crystal; symmetry; system; theory; calculated band gap E_g [eV]
CsH2N; Cm; +2% biaxial strain in the (100) plane, other dimensions held; hybrid DFT (HSE06); 3.02
aluminium monoxycarbide; I-42d; +2% uniaxial strain along [100], other dimensions held; DFT (r2SCAN); 2.31